Crystal & System & Theory & Remark & Relaxation volume [Å³] & Slope of the formation energy with tensile biaxial strain in the (111) plane [meV/%] & Slope of the formation energy with tensile strain under uniaxial stress along [100] [meV/%] \\
\hline
α-aluminum & substitutional Mg & RPBE & the same calculation in PBEsol missed its lab check & 5.4 & -28 & -8 \\